{"formula": "the reaction cyclo[C(CHCH)CHCHCHCHCH]* → cyclo[C(CHC)CHCHCHCHCH]* + H* on Ru(0001)", "xc": "rev-vdW-DF2", "remark": "this method missed its lab check", "activation barrier relative to the adsorbed reactant [eV]": 0.35}
{"formula": "ZnO(10-10) (wurtzite, P6_3mc, clean surface)", "case": "etch step COF2(g) → COF (on 1 O and 1 Zn) + F (on 2 Zn) (COF2 breaking its C-F bond), computational cell spanning 1.34 nm² in the surface plane", "xc": "r2SCAN+rVV10", "remark": "the saddle covers only a later part of the step", "ZPE correction to the transition-state energy relative to the separated reactants [eV]": 0.02}
{"formula": "germanium", "case": "Ga_Ge-P_Ge complex, at the measured lattice, charge 0, C3v symmetry, local vibrational mode: the highest of 2, 2-fold degenerate", "xc": "hybrid DFT (HSE06)", "harmonic frequency calculated in the 64-atom host supercell with one k-point [cm⁻¹]": 352}
{"formula": "aqueous conversion of [Mn(C2H3O2)(H2O)4]⁺ (distorted octahedral, sextet, ligand bound by 2 carboxyl O) to [Mn(C2H3O2)(H2O)3]⁺ (trigonal bipyramidal, sextet, ligand bound by 2 carboxyl O)", "case": "balanced by liquid water; ligand, in any protonation state: acetate", "xc": "LC-ωPBE-D3(BJ)/SMD//B3LYP-D4 with no outer waters", "remark": "not checked against measurements", "standard free energy change ΔG° at 25 °C [kJ mol⁻¹]": 11.4}
{"formula": "bcc Mo(100) roughened by 0.25 monolayer of its own atoms on random lattice sites", "case": "mean value from 2 model surfaces, 159 Å² per periodic surface cell", "xc": "LAK + Boltzmann transport", "remark": "the same calculation in r2SCAN missed its lab check; the bare face reconstructs in this cell", "degree of diffuse electron scattering, 1 - p (0 when purely specular)": 0.801, "one surface's contribution to (ρ − ρ_0)d in a thick film [μΩ cm nm]": 10.78}
{"formula": "formation of CuI⁺, CuI and 2 outgoing electrons by electron impact on gas-phase [CuI]2", "xc": "CCSD(T)//ωB97X-D3(BJ)", "remark": "not checked against measurements; includes a large, rough spin-orbit shift", "E_th (thermochemical, 0 K) [eV]": 11.31}
{"formula": "RuSi", "sg": "Pm-3m", "case": "O trapped at a vacancy of Ru, O next to 2 Si and 1 Ru, including the vacancy's formation, O taken from O2 gas, removed Ru referred to the pure element", "xc": "PBEsol on rescaled r2SCAN geometries", "remark": "not checked against measurements", "solution energy E_sol excluding zero-point energy [eV]": 1.10, "solution energy E_sol with r²SCAN ZPE [eV]": 1.13}
{"formula": "gas-phase dissociation iPrCp → C8H10 (SMILES CC(C)C1=CC=C[C]1) + H", "case": "parent molecule: isopropylcyclopentadienyl radical", "xc": "B2GP-PLYP-D3(BJ)//ωB97X-D3(BJ)", "remark": "not checked against measurements", "dissociation energy at 0 K [eV]": 4.81}
{"formula": "O vacancy in a stack of monoclinic HfO2(010) sandwiched between Mo(110) electrodes", "case": "interface #2, 2.2 Å from the electrode's outermost atomic layer, first shell of 2 Hf and 1 Mo, 9.4×10¹³/cm²", "xc": "DFT (PBEsol)", "remark": "one site in one model", "number of electrons the electrode gains from the defect, from Bader analysis": 0.67}
{"formula": "nitrogen incorporated in place of oxygen in an amorphous oxide of In, Ga and Zn in the atomic ratio 2:1:3", "case": "where the host O had bonds of 1.78 Å to Ga and 1.88 and 1.97 Å to Zn, Fermi level at the bottom of the conduction band, with respect to 1/2 N2 and 1/2 O2", "xc": "DD-PBE0", "remark": "a learned potential made the glass; not checked against measurements, and a related check on crystals missed; one site in one model", "charged-state formation energy (q = +1) [eV]": 5.27, "charged-state formation energy (q = -1) [eV]": 3.91}
{"formula": "second transition structure along the aqueous pathway for H3PO4-facilitated Si–O scission by water in SiO2 modeled as a Si(OH)2F-OSiH3 cluster", "case": "3 further explicit waters, etchant at 1 mol/L, associative path; at this point: H transfer", "xc": "ωB97M-V/SMD//B3LYP-D4", "Si-O Wiberg bond order (bond to the leaving group)": 0.52, "intrinsic atomic orbital (IAO) charge on the Si center [e]": 1.93, "IAO partial charge of the leaving oxygen atom [e]": -1.00}
{"formula": "reaction Ti(CH3CH(CH3)O)N* → Ti(CH3CH(CH3)O)* + N* on N/Ti-terminated TiN(100)", "xc": "harmonic transition-state theory on r2SCAN+rVV10//rev-vdW-DF2", "remark": "the same calculation in rev-vdW-DF2 missed its lab check on barriers", "log10(k_f/s⁻¹) at 200 °C": -23.1, "log10(k_f/s⁻¹) at 300 °C": -16.7, "log10(k_f/s⁻¹) at 400 °C": -12.1, "log10(k_rev/s⁻¹) at 300 °C, per site at unit coverages": 9.8}
{"formula": "rutile-type TiO2 with 2 substitutional Al on the Ti sublattice and 1 vacancy on the O sublattice per 8-formula-unit cell", "case": "lowest-energy configuration found, (110) film strained 50% of the way to the IrO2 lattice, space group Cm, ideal rutile axes with a ≤ b", "xc": "PBEsol on r2SCAN+rVV10 geometries", "remark": "this method missed its lab check", "a-axis high-frequency permittivity ε_∞": 5.68, "bb component of the electronic dielectric tensor": 5.68, "high-frequency relative permittivity parallel to the c axis": 6.46}
{"formula": "AlCl3 on amorphous Al2O3 (7.2 F per nm²)", "case": "coverage 0.90 × 10¹⁴ cm⁻², molecular state", "xc": "RPA+rSE@PBEsol//r2SCAN+rVV10", "remark": "not checked against measurements; one small patch, and a learned potential made the glass; counts from the monomer, though the vapour can be largely dimers; the surface is metastable, as it has a lower form; a bond of the surface opens", "adsorbate binding energy E_b (more negative = stronger binding) [eV]": -1.84}
{"formula": "O vacancy in the vicinity of the a-InGaZn4O7/a-Al2O3 interface", "case": "2.6 Å from interface 2 in a-InGaZn4O7, coordinated by 3 In", "xc": "TASK", "remark": "one site in one model; the glass itself may hold the carrier; not converged with the cell's size; a lower structure may be missing; the same calculation in HSE06 missed its lab check", "E(+2/0) − E_V, with E_V of amorphous InGaZn4O7 [eV]": 1.59}
{"formula": "Si(110), with one H on each top Si atom", "case": "etch step (*Si)(*SiH)2SiH + HF(g) → (*Si)(*SiH)SiHF + *SiH2 (HF breaking the Si-Si chain bond), 1.25 nm² cell", "xc": "transition-state theory on r2SCAN+rVV10", "remark": "this method missed its lab check on barriers", "log10(r/s⁻¹) for barrier crossing per vacant site from the gas at 1 Torr and 25 °C": -24.6, "log10(r/s⁻¹) for barrier crossing per vacant site from the gas at 1 Torr and 250 °C": -12.6, "log10(r/s⁻¹) for barrier crossing per vacant site from the gas at 1 Torr and 600 °C": -6.1, "log10(k/s⁻¹) for barrier crossing from the adsorbed state at 25 °C": -18.2}
{"formula": "*CH3C(CH)CH3 → *CH3C(C)CH3 + *H over W(110)", "xc": "r2SCAN+rVV10//rev-vdW-DF2", "remark": "not checked against measurements", "ΔE_rxn (species adsorbed separately) [eV]": -0.62}
{"formula": "Ir(111) slab with a single S-for-Ir substitution at 2.2 Å depth", "xc": "rev-vdW-DF2", "S z-coordinate relative to the top atoms of the clean slab (positive towards vacuum) [Å]": -1.47, "distance of S from the ideal lattice position [Å]": 0.71, "d_min(S–Ir) [Å]": 2.29, "q_Bader(S) [e]": -0.04, "maximum displacement of the host atoms [Å]": 0.13}
{"formula": "t-ZrO2 (space group P42/nmc) co-doped with 12.5% Gd and 6.25% Ge on cation sites plus 3.12% compensating V_O per O site", "case": "cell and ions relaxed to zero stress, single Zr26Gd4Ge2O62 SQS cell", "xc": "DFT (PBEsol)", "remark": "the same calculation in r2SCAN+rVV10 missed its lab check; the polar phase is strongly distorted", "total energy difference with respect to the polar Pca2_1 polymorph [meV per formula unit]": -48.7}
{"formula": "cobalt", "sg": "P6_3/mmc", "case": "(0001) cleavage through a layer of substitutional Zn on Co sites, 4.78 Zn atoms/nm² (1 per 4 primitive surface cells), charge-neutral supercell, cleaved between atomic layers 1.98 Å apart", "xc": "RPBE on rescaled PBEsol geometries", "remark": "the same calculation in PBEsol missed its lab check", "change in relaxed cleavage energy per zinc atom (energy of segregation from the crystal to the cleaved surface, negative means embrittlement) [eV]": -0.78, "relative change in relaxed work of separation with respect to the pure crystal [%]": -15.0}
{"formula": "the reaction SiClF* → SiF* + Cl* on Si-terminated CoSi2(111)", "xc": "rev-vdW-DF2", "length of the breaking Si-Cl bond in the transition state [Å]": 2.80, "ν_imag of the transition state (magnitude, slab frozen) [cm⁻¹]": 91, "Bader charge on the adsorbate in the transition state (net) [e]": -0.44, "ZPE correction to E_a,fwd [eV]": -0.03}
{"formula": "amorphous In-Zn mixed oxide with a molar In-to-Zn ratio of 1:2", "case": "Zn atom (bonded to 4 O; 3.79 Å from the defect) at interstitial H (charge -1; as H on metal; nearest metals Zn at 1.7 Å, Zn at 1.7 Å, Zn at 1.8 Å, Zn at 2.8 Å and In at 3.2 Å)", "xc": "DFT (r2SCAN)", "remark": "such values missed their lab check; a learned potential made the glass; it may ionize in a larger cell; usually not the lowest form at this charge; the sign means little, as η is near 1", "nuclear quadrupole coupling constant C_Q of ⁶⁷Zn [MHz]": 19.4, "asymmetry η_Q of the quadrupole coupling tensor": 0.93}
{"formula": "magnesia", "case": "V_O, charge +1, spin 1/2, about Oh symmetry, nucleus: O with 6 Mg at 2.09 to 2.11 Å, 4.65 Å from the atom with the most spin, mean of 12 alike", "xc": "PBEsol on HSE06 geometries", "Fermi contact hyperfine coupling a_iso of ¹⁷O [MHz]": -1.77, "oxygen-17 anisotropic hyperfine constant b, defined by A∥ = a + 2b [MHz]": -0.14, "eQV_zz/h at the ¹⁷O nucleus [MHz]": -0.07, "integrated spin magnetization in the atom's Voronoi volume [electrons]": 0.001}
{"formula": "*SiH2I2 → *SiHI2 + *H over Cu(111)", "xc": "harmonic transition-state theory on r2SCAN+rVV10//rev-vdW-DF2", "remark": "the same calculation in rev-vdW-DF2 missed its lab check on barriers; the barrier may be far too high, as the path may not begin at the reactant's lowest pose; it probably has a faster way to split; only an estimate, as no saddle converged; a reactant or product has no intact minimum", "log10 of the reactive sticking coefficient at 300 °C": 0.0}
{"formula": "wurtzite GaN", "sg": "P63mc", "case": "Fe on Ga's site next to a vacancy of Ga, charge -3, spin 5/2, about C1 symmetry, nucleus: Ga with 4 N at 1.86 to 1.98 Å, 3.13 Å from the atom with the most spin", "xc": "PBEsol on HSE06 geometries", "nuclear quadrupole coupling constant (NQCC) of gallium-69 [MHz]": -23.7, "integrated spin magnetization in the atom's Voronoi volume [electrons]": 0.030}
{"formula": "H-decorated O vacancy near the interface of amorphous HfO2 on amorphous InGa3Zn2O8", "case": "at a depth of 0.7 Å in amorphous InGa3Zn2O8 from interface 2", "xc": "hybrid DFT (HSE06)", "remark": "one site in one model; the passivant doesn't stay bonded at the defect; its depth differs with its charge", "integrated spin density in charge state +3 [μB]": 0.00, "H–O bond length, the shortest bond of the H atom, in charge state +3 [Å]": 0.960, "IAO atomic charge of H for the defect in charge state +3 [e]": 0.37}
{"formula": "amorphous SiO2 with 4.1 OH/nm²", "case": "reaction [C4H7O2]* + MoO2Cl2 → Cl* + [C4H7O2]MoO2Cl at a full inhibitor layer of butanoic acid (bound by nPrCOOH + OH* → C4H7O2* + H2O; 3.4 per nm²), cell footprint 1.45 nm²", "xc": "rev-vdW-DF2//r2SCAN+rVV10", "remark": "not checked against measurements; one patch of a glass that a learned potential made; the slab has a lower form", "apparent barrier (transition state vs. separated reactants) [eV]": 1.19, "reaction barrier from the adsorbed state [eV]": 1.82, "reaction energy to the adsorbed products, relative to the separated reactants [eV]": -0.34, "reaction energy including product desorption, relative to the separated reactants [eV]": 0.52}
{"formula": "a-InGaZnO4 at a low density of 4.75 g/cm³", "case": "O atom (bonded to 2 Ga and 1 Zn at 1.83 to 1.94 Å), pristine, quenched model 7", "xc": "LAK on r2SCAN geometries", "remark": "such values missed their lab check; a learned potential made the glass", "electric quadrupole coupling constant C_Q of the O-17 nucleus [MHz]": 5.32}
{"formula": "Si3Ge (space group P-4m2) with 12.5% of the Ge atoms replaced by In (1.5×10²¹ cm⁻³)", "case": "atomically ordered alloy, neutral dopants on a regular lattice, r2SCAN cell of the dopant-free crystal, SOC off", "xc": "HSE06 on r2SCAN geometries", "remark": "not checked against measurements", "unfolded spectral weight at the Fermi level [%]": 67, "proportion of the band's wavefunction weight on In sites at E = E_F [%]": 12, "fraction of the band on the replaced host atom prior to doping, at the Fermi surface [%]": 4.2}
{"formula": "excess Ti atom in non-crystalline Ta36Si14N50", "case": "inserted into the largest voids, then relaxed, average over sites", "xc": "DFT (r2SCAN)", "remark": "not checked against measurements; a learned potential made the glass; the glass settled further at some sites", "solution energy with respect to elemental bulk Ti [eV]": -1.56}
{"formula": "bare β-Si3N4(0001)", "case": "reaction Si2Cl6 → SiCl3* + SiCl3* (dissociative adsorption; SiCl3 = trichlorosilyl), calculated in a cell of 1.50 square nanometers", "xc": "r2SCAN+rVV10", "remark": "so low a frequency is only rough", "TS imaginary frequency (lower bound) [cm⁻¹]": 165}
{"formula": "aluminum nitride", "sg": "P6_3mc", "case": "substitutional O on the N site at the (10-10) IDB*, q = +1", "xc": "HSE06 on r2SCAN geometries", "remark": "not checked against measurements", "E_seg at the site nearest the fault plane, negative for binding [eV]": -0.137}